VRhAs (space group Pnma) was studied in r2SCAN meta-GGA, where its net spin moment equals 0.00 μ_B/atom.

Within r2SCAN meta-GGA, BaPt2P3 (space group P21/c) is found to have a net spin moment of 0.00 μ_B/atom.

Within r2SCAN+rVV10, fcc Al is found to have a net spin moment of 0.00 μ_B/atom.

Within r2SCAN meta-GGA, HoTlIn (space group Cmmm) (remark: 4f moments left out) is found to have a net spin moment of 0.00 μ_B/atom.

Within r2SCAN meta-GGA, NaCu2O2 (space group Pnma) is found to have a net spin moment of 0.00 μ_B/atom.

Cu4SnP10 (space group R3m) was studied in r2SCAN+rVV10, where its net spin moment equals 0.00 μ_B/atom.

CaV3O8 (space group C2/m) was studied in r2SCAN+U (remark: the magnetic order is undecided), where its net spin moment equals 0.08 μ_B/atom.

ZrTi4N (space group C2/c) was studied in r2SCAN meta-GGA, where its net spin moment equals 0.00 μ_B/atom.

Within r2SCAN+rVV10, Hf2Ga (space group I4/mcm) is found to have a net spin moment of 0.00 μ_B/atom.

Within r2SCAN+rVV10, Ti3B3N (space group Cmcm) is found to have a net spin moment of 0.00 μ_B/atom.

ZrMo2O8 (space group P-3m1) was studied in r2SCAN+rVV10, where its net spin moment equals 0.00 μ_B/atom.

Cs16Ag8LuSc7Br48 (space group Fm-3m) was studied in HSEsol, where its net spin moment equals 0.00 μ_B/atom.

Within r2SCAN+U+rVV10, MoAs2O7 (space group P21/c) is found to have a net spin moment of 0.00 μ_B/atom.

Within HSE06 hybrid DFT, Sc2GeTe4 (space group C2/m) is found to have a net spin moment of 0.00 μ_B/atom.

CrSi15(CN2)8N16 (space group P1) was studied in r2SCAN meta-GGA (remark: the magnetic order is undecided), where its net spin moment equals 0.04 μ_B/atom.

Within r2SCAN meta-GGA, BaLa2O4 (space group Fd-3m) is found to have a net spin moment of 0.00 μ_B/atom.